{"formula": "(110) surface of molybdenum with a 2×1 superstructure of oxygen in threefold hollows at half-monolayer coverage", "case": "Si atom (bonded to 2 C and 2 N, and to O of the surface) of intact adsorbed SiMe2(NMe2)2, coverage 0.89 × 10¹⁴ cm⁻²", "xc": "RPBE ΔSCF on r²SCAN+rVV10 geometries", "remark": "its lab check passed, but had no case like this", "Si 2p3/2 binding energy (referenced to the Fermi level, calibrated to one measured line) [eV]": 101.29}
{"formula": "clean CoSi2(111) surface with Si–Co–Si trilayer termination", "case": "surface Si atom (bonded to 3 Co and 2 Si, and to Al of the adsorbate; level with the adsorbate-free surface's top heavy atom; one of 3 alike) beside reacted AlMe3 (split into CH3Al (on Co and Si) and 2 × CH3 (on Si)), coverage 0.91 × 10¹⁴ cm⁻²", "xc": "r²SCAN ΔSCF on r²SCAN+rVV10 geometries", "remark": "its lab check passed, but had no case like this; other products may be lower", "Si 2p3/2 binding energy (referenced to the Fermi level, calibrated to one measured line) [eV]": 98.71, "silicon 2p3/2 core-electron binding energy shift (ΔCEBE) from the same level in the substrate [eV]": -0.67, "initial-state Si 2p3/2 chemical shift referenced to the substrate signal [eV]": -0.49, "relaxation contribution to the Si 2p3/2 chemical shift with respect to the substrate peak [eV]": -0.18}
{"formula": "SiO2(101) (α-cristobalite, single SiOH: 4.9 nm⁻²)", "case": "Si atom (in C2H7OSi; bonded to O and 2 C, and to O of the surface) of the adsorbed product of the step O-SiMe2(NMe2)* + H2O → O-SiMe2(OH)* + HNMe2 (earlier: SiMe2(NMe2)2 binds at O-H and loses NMe2 as HNMe2), coverage 0.61 × 10¹⁴ cm⁻²", "xc": "r²SCAN ΔSCF on r²SCAN+rVV10 geometries", "remark": "its lab check passed, but had no case like this; the product may have lower forms", "Si 2p3/2 binding energy (referenced to the vacuum level of the adsorbate-free surface, calibrated to one measured line) [eV]": 107.24, "silicon 2p3/2 core-electron binding energy shift (ΔCEBE) from the same level in the substrate [eV]": -1.40, "initial-state Si 2p3/2 chemical shift referenced to the substrate signal [eV]": -1.36, "relaxation contribution to the Si 2p3/2 chemical shift with respect to the substrate peak [eV]": -0.04}
{"formula": "2×1-reconstructed Si(100) slab with both atoms of every dimer singly Cl-terminated", "case": "surface Si atom (bonded to Cl and 2 Si, and to C of the adsorbate; 1.8 Å below the adsorbate-free surface's top heavy atom) beside reacted MeCHO (inserted into a surface Si-Si bond), coverage 0.85 × 10¹⁴ cm⁻²", "xc": "PBEsol ΔSCF on r²SCAN+rVV10 geometries", "remark": "other products may be lower", "Si 2p3/2 binding energy (referenced to the vacuum level of the adsorbate-free surface, calibrated to one measured line) [eV]": 105.75, "silicon 2p3/2 core-electron binding energy shift (ΔCEBE) from the same level in the substrate [eV]": 0.74}
{"formula": "bare Rh(111)", "case": "Si atom (bonded to 4 C) of intact adsorbed SiMe4, coverage 1.01 per nm²", "xc": "r²SCAN ΔSCF on r²SCAN+rVV10 geometries", "remark": "its lab check passed, but had no case like this; the hole is probably overscreened in this small cell", "Si 2p3/2 binding energy (referenced to the Fermi level, calibrated to one measured line) [eV]": 99.92}
{"formula": "amorphous Si3N4 with 4.3 NH2 and 4.3 NH per nm²", "case": "surface Si atom (bonded to 3 N, and to O of the adsorbate; 1.4 Å below the adsorbate-free surface's top heavy atom) beside reacted MeSO3H (split into CH3O3S (on Si) and H (on N)), coverage 0.86 per nm²", "xc": "HSE06 ΔSCF on r²SCAN+rVV10 geometries", "remark": "its lab check passed, but had no case like this; one small patch, and a learned potential made the glass; the surface is metastable, as it has a lower form; other products may be lower", "Si 2p3/2 binding energy (referenced to the vacuum level of the adsorbate-free surface, calibrated to one measured line) [eV]": 106.35, "silicon 2p3/2 core-electron binding energy shift (ΔCEBE) from the same level in the substrate [eV]": 1.08}
{"formula": "Si0.5Ge0.5(100)-(2×1) with the dangling bond of every dimer atom saturated by one H", "xc": "r²SCAN ΔSCF on r²SCAN+rVV10 geometries", "remark": "one random arrangement of the alloy", "BE(Si 2p3/2) relative to E_vac for interior atoms ~4 Å beneath the surface (single-line experimental calibration) [eV]": 103.95}
{"formula": "OH-terminated m-HfO2(-111) (terminal OH: 2.3 nm⁻², bridging OH: 2.3 nm⁻²)", "case": "Si atom (in C3H7Cl2Si; bonded to C and 2 Cl, and to O of the surface) of reacted Si(nPr)Cl3 (split into C3H7Cl2Si (on Hf and O) and Cl (on Hf)), coverage 0.76 × 10¹⁴ cm⁻²", "xc": "r²SCAN ΔSCF on r²SCAN+rVV10 geometries", "remark": "its lab check passed, but had no case like this; other products may be lower", "Si 2p3/2 binding energy (referenced to the vacuum level of the adsorbate-free surface, calibrated to one measured line) [eV]": 107.34}
{"formula": "O-precovered Ru(0001) (0.25 ML, hcp sites, 2×2)", "case": "Si atom (bonded to H and 3 N) of intact adsorbed SiH(NMe2)3, coverage 0.99 × 10¹⁴ cm⁻²", "xc": "RPBE ΔSCF on r²SCAN+rVV10 geometries", "remark": "its lab check passed, but had no case like this; at best metastable, as a reacted form is lower", "Si 2p3/2 binding energy (referenced to the Fermi level, calibrated to one measured line) [eV]": 101.35}
{"formula": "surface-hydroxylated (0001) α-Al2O3 (areal density of bridging OH = 15.3 nm⁻²)", "case": "Si atom (bonded to 4 F, and to O of the surface) of intact adsorbed SiF4, coverage 0.73 × 10¹⁴ cm⁻²", "xc": "PBEsol ΔSCF on r²SCAN+rVV10 geometries", "remark": "its lab check passed, but had no case like this; a bond of the surface opens", "Si 2p3/2 binding energy (referenced to the vacuum level of the adsorbate-free surface, calibrated to one measured line) [eV]": 108.07}
{"formula": "pristine C54 TiSi2(001)", "case": "surface Si atom (bonded to 2 Si and 4 Ti, and to Sn of the adsorbate; 0.1 Å below the adsorbate-free surface's top heavy atom) beside reacted Sn(NMe2)4 (split into C2H6NSn (on Si and Ti), 2 × C2H6N (on Ti) and C2H6N (on Si)), coverage 0.64 × 10¹⁴ cm⁻²", "xc": "r²SCAN ΔSCF on r²SCAN+rVV10 geometries", "remark": "its lab check passed, but had no case like this; the thin slab distorts; the surface is metastable, as it has a lower form; other products may be lower", "Si 2p3/2 binding energy (referenced to the Fermi level, calibrated to one measured line) [eV]": 99.02, "silicon 2p3/2 core-electron binding energy shift (ΔCEBE) from the same level in the substrate [eV]": 0.05, "initial-state Si 2p3/2 chemical shift referenced to the substrate signal [eV]": 0.13, "relaxation contribution to the Si 2p3/2 chemical shift with respect to the substrate peak [eV]": -0.08}
{"formula": "bare (100) face of TiN", "case": "Si atom (bonded to O and 3 C) of intact adsorbed SiMe3(OMe), coverage 0.86 × 10¹⁴ cm⁻²", "xc": "PBEsol ΔSCF on r²SCAN+rVV10 geometries", "remark": "its lab check passed, but had no case like this; the hole is probably overscreened in this small cell", "Si 2p3/2 binding energy (referenced to the Fermi level, calibrated to one measured line) [eV]": 102.63}